Simulation summary

## KAcPb₂Se₄ in I4/mmm, tetragonal
HSE06 results
calculated minimum direct energy gap: 1.526 eV

## Ga₂NAs in P3m1, trigonal, (0001) biaxial strain, ε∥ = +1%, ε⊥ = 0
HSE06 results
calculated energy band gap: 0.0 eV

## PtRh₃ in Cmmm, orthorhombic
optPBE-vdW results
mean atomic volume: 15 Å³/atom

## ordered Sc₀.₅In₀.₅N in R3m, rhombohedral
PBEsol results
lowest zone-centre optic mode frequency (negative when imaginary): 106.4 cm⁻¹
relative permittivity εr (electronic contribution, averaged over directions): 7.104
κl,avg (300 K): 60.44 W/m-K
lattice thermal conductivity perpendicular to the c axis at 300 K: 72.28 W/m-K
c-axis phonon thermal conductivity κph at T = 300 K: 36.76 W/m-K
mean κ_lat of the monoisotopic crystal at T = 300 K: 60.74 W/m-K